According to DFT (r2SCAN), tetragonal Nb₅Ge₃ has a lattice vibrational free energy at 50 K of 34 meV per atom, a lattice vibrational free energy at 100 K of 32 meV per atom, a lattice vibrational free energy at 200 K of 16 meV per atom, a lattice vibrational free energy at 298 K of -10 meV per atom, a lattice vibrational free energy at 600 K of -134 meV per atom and a lattice vibrational free energy at 1000 K of -356 meV per atom.
At the DFT (r2SCAN) level, SmRh₄B₄ (P4₂/nmc) shows a lattice vibrational free energy at 50 K of 53 meV per atom, a lattice vibrational free energy at 100 K of 51 meV per atom, a lattice vibrational free energy at 200 K of 38 meV per atom, a lattice vibrational free energy at 298 K of 17 meV per atom, a lattice vibrational free energy at 600 K of -87 meV per atom and a lattice vibrational free energy at 1000 K of -281 meV per atom.
According to r²SCAN+rVV10, AgGaSiSe₄ (I4̄) has a lattice vibrational free energy at 50 K of 31 meV per atom, a lattice vibrational free energy at 100 K of 26 meV per atom, a lattice vibrational free energy at 200 K of 4 meV per atom, a lattice vibrational free energy at 298 K of -29 meV per atom, a lattice vibrational free energy at 600 K of -172 meV per atom and a lattice vibrational free energy at 1000 K of -420 meV per atom.
At the r²SCAN+U level, LaMo3(BO3)4 (R32) shows a lattice vibrational free energy at 50 K of 97 meV per atom, a lattice vibrational free energy at 100 K of 95 meV per atom, a lattice vibrational free energy at 200 K of 88 meV per atom, a lattice vibrational free energy at 298 K of 74 meV per atom, a lattice vibrational free energy at 600 K of 2 meV per atom and a lattice vibrational free energy at 1000 K of -144 meV per atom.
According to DFT (r2SCAN), τ-Co₂₀Al₃B₆ has a lattice vibrational free energy at 50 K of 54 meV per atom, a lattice vibrational free energy at 100 K of 52 meV per atom, a lattice vibrational free energy at 200 K of 42 meV per atom, a lattice vibrational free energy at 298 K of 24 meV per atom, a lattice vibrational free energy at 600 K of -71 meV per atom and a lattice vibrational free energy at 1000 K of -255 meV per atom.
At the DFT (r2SCAN) level, KSmF₄ (Pnma) shows a lattice vibrational free energy at 50 K of 43 meV per atom, a lattice vibrational free energy at 100 K of 41 meV per atom, a lattice vibrational free energy at 200 K of 28 meV per atom, a lattice vibrational free energy at 298 K of 6 meV per atom, a lattice vibrational free energy at 600 K of -104 meV per atom and a lattice vibrational free energy at 1000 K of -308 meV per atom.
According to DFT (r2SCAN), BiMg₂ScO₆ (R3) has a lattice vibrational free energy at 50 K of 68 meV per atom, a lattice vibrational free energy at 100 K of 67 meV per atom, a lattice vibrational free energy at 200 K of 60 meV per atom, a lattice vibrational free energy at 298 K of 46 meV per atom, a lattice vibrational free energy at 600 K of -32 meV per atom and a lattice vibrational free energy at 1000 K of -192 meV per atom.
According to DFT (r2SCAN), NiSb₂ (Pnnm) has a lattice vibrational free energy at 50 K of 27 meV per atom, a lattice vibrational free energy at 100 K of 23 meV per atom, a lattice vibrational free energy at 200 K of 2 meV per atom, a lattice vibrational free energy at 298 K of -30 meV per atom, a lattice vibrational free energy at 600 K of -171 meV per atom and a lattice vibrational free energy at 1000 K of -419 meV per atom.
At the r²SCAN+U level, MnV2O6 (C2/c) shows a lattice vibrational free energy at 50 K of 72 meV per atom, a lattice vibrational free energy at 100 K of 70 meV per atom, a lattice vibrational free energy at 200 K of 60 meV per atom, a lattice vibrational free energy at 298 K of 43 meV per atom, a lattice vibrational free energy at 600 K of -46 meV per atom and a lattice vibrational free energy at 1000 K of -217 meV per atom.
At the DFT (r2SCAN) level, Cs₂AlP₃O₁₀ (P2₁/c) shows a lattice vibrational free energy at 50 K of 89 meV per atom, a lattice vibrational free energy at 100 K of 87 meV per atom, a lattice vibrational free energy at 200 K of 76 meV per atom, a lattice vibrational free energy at 298 K of 59 meV per atom, a lattice vibrational free energy at 600 K of -26 meV per atom and a lattice vibrational free energy at 1000 K of -189 meV per atom.
At the DFT (r2SCAN) level, Rb₂Hf₃OF₁₂ (R3̄m) shows a lattice vibrational free energy at 50 K of 51 meV per atom, a lattice vibrational free energy at 100 K of 48 meV per atom, a lattice vibrational free energy at 200 K of 35 meV per atom, a lattice vibrational free energy at 298 K of 13 meV per atom, a lattice vibrational free energy at 600 K of -93 meV per atom and a lattice vibrational free energy at 1000 K of -290 meV per atom.
At the DFT (r2SCAN) level, Ag₂CdGeS₄ (Pna2₁) shows a lattice vibrational free energy at 50 K of 32 meV per atom, a lattice vibrational free energy at 100 K of 26 meV per atom, a lattice vibrational free energy at 200 K of 3 meV per atom, a lattice vibrational free energy at 298 K of -31 meV per atom, a lattice vibrational free energy at 600 K of -175 meV per atom and a lattice vibrational free energy at 1000 K of -426 meV per atom.
At the DFT (r2SCAN) level, CuCrZrS₄ (Cm) shows a lattice vibrational free energy at 50 K of 40 meV per atom, a lattice vibrational free energy at 100 K of 37 meV per atom, a lattice vibrational free energy at 200 K of 22 meV per atom, a lattice vibrational free energy at 298 K of -3 meV per atom, a lattice vibrational free energy at 600 K of -121 meV per atom and a lattice vibrational free energy at 1000 K of -336 meV per atom.
According to DFT (r2SCAN), CuCd2(PO4)2 (P-1) has a lattice vibrational free energy at 50 K of 82 meV per atom, a lattice vibrational free energy at 100 K of 80 meV per atom, a lattice vibrational free energy at 200 K of 71 meV per atom, a lattice vibrational free energy at 298 K of 54 meV per atom, a lattice vibrational free energy at 600 K of -30 meV per atom and a lattice vibrational free energy at 1000 K of -194 meV per atom.
According to r²SCAN+rVV10, MgGaAlTe4 (I-4) has a lattice vibrational free energy at 50 K of 27 meV per atom, a lattice vibrational free energy at 100 K of 21 meV per atom, a lattice vibrational free energy at 200 K of -3 meV per atom, a lattice vibrational free energy at 298 K of -38 meV per atom, a lattice vibrational free energy at 600 K of -189 meV per atom and a lattice vibrational free energy at 1000 K of -449 meV per atom.
At the r²SCAN+rVV10 level, ordered InTe₀.₅S₂.₅ (P1) shows a lattice vibrational free energy at 50 K of 33 meV per atom, a lattice vibrational free energy at 100 K of 28 meV per atom, a lattice vibrational free energy at 200 K of 6 meV per atom, a lattice vibrational free energy at 298 K of -26 meV per atom, a lattice vibrational free energy at 600 K of -165 meV per atom and a lattice vibrational free energy at 1000 K of -409 meV per atom.